DFT results

the oxygen vacancy with 2 neighboring O replaced by 2 N near the interface between amorphous SiO2 and amorphous InGaZnO4 (model 2) (0.5 Å from interface 1 on the amorphous InGaZnO4 side) was studied in DFT-HSE06 (remark: one site in one model; this method missed its lab check), where its isotropic N-14 hyperfine coupling of the atom with the most spin (charge state +1) equals 29.1 MHz.